According to rev-vdW-DF2, Rh(CH2CHCH2)(ads) → Rh(CH2CHCH)(ads) + H(ads) on the Rh(211) surface (remark: this method puts whole depositions too far uphill) has a reaction energy (each species adsorbed separately) of -0.03 eV.